Calculated properties

formula; symmetry; case; functional; net spin moment [μB per atom]; experimental value
orthorhombic MgCoCuZn; Pmmm; cell parameters taken from MgRhCuZn; r2SCAN; 0.42; -
rhombohedral VCrO2; R-3m; parallel spins; PBEsol; 0.74; -
orthorhombic Ag2FeSnS4; Fmm2; ε_biax = +2% in the (001) plane; PBEsol; 0.00; -
monoclinic HfV2SnS8; P2/m; AFM, alternating (001) planes; r2SCAN+D3(BJ); 0.00; -
hexagonal Fe2V3CGe3; P63/mcm; -; PBE; 0.00; -
tetragonal CaNiO2; P4/mmm; at p = 12 GPa; r2SCAN-L; 0.05; -
hexagonal FeCoPb; P63/mmc; -; rev-vdW-DF2+SOC; 1.15; -
tetragonal BiFeO3; -; under uniaxial strain of -1.5% in the [100] direction; rev-vdW-DF2; 0.00; BiFeO3 (perovskite): saturation moment per atom = 0.01 μB (in a saturating field, 5 K, weak ferromagnetism of canted antiferromagnet, epitaxial film, SQUID magnetometry)
tetragonal ZrNbV2N4; P4/mmm; -; SCAN; 0.52; -
Mg2Gd3In; Cmmm; -; BEEF-vdW; 3.72; -
trigonal HfTiVTe6; P3m1; ε_biax = +0.8% in the (0001) plane; TM; 0.14; -
monoclinic AgFe2SbTe4; C2; -; r2SCAN; 0.95; -